Calculated properties

We ran mBJ on SnZnO₂ in P4mm (remark: doubtful) and found that its hole eff. mass (directional harmonic avg.) is 1.820 m0.
We ran r2SCAN on KScTi2O6 in Amm2 and found that its hole eff. mass (directional harmonic avg.) is 1.603 m0.
When Li8SrCdB4O12 in P2/m is calculated with PBE+D3(BJ) (remark: doubtful), the hole eff. mass (directional harmonic avg.) is 5.834 m0.
We ran GLLB-SC on Ba3SrTa2O9 in P-3m1 (-4.5% biaxial strain in the (0001) plane) (remark: doubtful) and found that its hole eff. mass (directional harmonic avg.) is 1.445 m0.
When Y₂AlBN₄ in Cm (pressurized to 5 GPa) is calculated with r2SCAN, the hole eff. mass (directional harmonic avg.) is 1.849 m0.
We ran AM05 on BaCa₂S₃ in P3̄m1 and found that its hole eff. mass (directional harmonic avg.) is 0.471 m0.
When zinc metasilicate in Imm2 is calculated with PBEsol, the hole eff. mass (directional harmonic avg.) is 0.973 m0.
We ran PBE+D3 on Na₃SbSeS₃ in R3m (under biaxial strain of -2.25% in the (0001) plane) and found that its hole eff. mass (directional harmonic avg.) is 0.935 m0.
When NaBiZr₂O₆ in Amm2 is calculated with PBE, the hole eff. mass (directional harmonic avg.) is 1.889 m0.
We ran mBJ on LaLuAl2O6 in I-42m (+1% biaxial strain in the (001) plane) (remark: doubtful) and found that its hole eff. mass (directional harmonic avg.) is 1.481 m0.
We ran r2SCAN+rVV10 on In₃GaTeSe₃ in P3m1 and found that its hole eff. mass (directional harmonic avg.) is 0.169 m0.
When Na3MgYSe4 in P-43m is calculated with PBE, the hole eff. mass (directional harmonic avg.) is 1.278 m0.
When MgZnSn₂O₆ in R3 (under biaxial strain of +1.5% in the (0001) plane) is calculated with PBE, the hole eff. mass (directional harmonic avg.) is 2.030 m0.
We ran LDA on MgZnGe₂O₆ in R3 (uniaxially strained by +1.2% along [112̄0]) (remark: doubtful) and found that its hole eff. mass (directional harmonic avg.) is 2.422 m0.
We ran PBE on YInSc₄Al₂N₈ in Cm and found that its hole eff. mass (directional harmonic avg.) is 2.515 m0.
When InGaAl2O6 in R3 (+3% uniaxial strain along [11-20]) is calculated with PBEsol (remark: doubtful), the hole eff. mass (directional harmonic avg.) is 1.652 m0.
When LaYNb₂O₈ in P2 is calculated with PBEsol, the hole eff. mass (directional harmonic avg.) is 1.879 m0.
When Ti₂Si₃C₅ in P3m1 (uniaxially strained by +0.5% along [0001]) is calculated with PBEsol (remark: doubtful), the hole eff. mass (directional harmonic avg.) is 0.858 m0.
We ran PBE on tetragonal Ruddlesden-Popper Sr₃Hf₂O₇ (under biaxial strain of -0.8% in the (001) plane) and found that its hole eff. mass (directional harmonic avg.) is 1.446 m0, its E(ε) − E(0) is 1.839 meV/atom and its average of the two in-plane principal stresses (tension taken as positive) is -2.469 GPa.
We ran PBE on Li₂ZrMoO₆ in R3 (pressurized to 5 GPa) and found that its hole eff. mass (directional harmonic avg.) is 2.040 m0.
We ran r2SCAN+rVV10 on Pb₂HfZrO₆ in P4/mmm (lattice parameters set to Pb₂HfTiO₆ values) and found that its hole eff. mass (directional harmonic avg.) is 0.437 m0.
We ran PBE on a 2D sheet of Mo₂S₃Se (-1.5% uniaxial strain along the shortest lattice vector) and found that its hole eff. mass (directional harmonic avg.) is 0.613 m0, its E(ε) − E(0) is 2.699 meV/atom and its in-plane uniaxial stress (+ tensile, − compressive) is -1.903 N/m.
We ran PBEsol on ScGaAl₂N₄ in Cm (uniaxially strained by -1.5% along [010]) and found that its hole eff. mass (directional harmonic avg.) is 1.251 m0, its E(ε) − E(0) is 2.138 meV/atom and its uniaxial stress (tension positive) is -3.879 GPa.
We ran AM05 on ZnCdSn2O6 in R3 and found that its hole eff. mass (directional harmonic avg.) is 2.549 m0.
We ran LAK on K3SbS4 in I-43m and found that its hole eff. mass (directional harmonic avg.) is 1.608 m0.
We ran PBE+D3(BJ) on In₂TeSe in Cm (-2.4% axial strain along [100] at fixed cross-section) and found that its hole eff. mass (directional harmonic avg.) is 0.124 m0, its E(ε) − E(0) is 3.422 meV/atom and its uniaxial stress (tension positive) is -1.415 GPa.
When SnSi₄C₅ in I4̄m2 (under biaxial strain of -1.5% in the (100) plane) is calculated with LDA (remark: doubtful), the hole eff. mass (directional harmonic avg.) is 0.559 m0.
When GeSi₄C₅ in I4̄m2 is calculated with r2SCAN, the hole eff. mass (directional harmonic avg.) is 0.454 m0.
We ran PBE on GaAl₂As₃ in I4̄m2 and found that its hole eff. mass (directional harmonic avg.) is 0.187 m0.
We ran optB88-vdW on CdSn₃O₄ in P4mm and found that its hole eff. mass (directional harmonic avg.) is 1.140 m0.
When Ga5AlAs6 in R3 is calculated with PBEsol, the hole eff. mass (directional harmonic avg.) is 0.113 m0.
We ran LDA on Cd2VAsO7 in C2/m (+3.6% shear strain between [100] and [010]) (remark: doubtful: the k-points may have missed a band edge, or a crossing of bands) and found that its hole eff. mass (directional harmonic avg.) is 1.867 m0.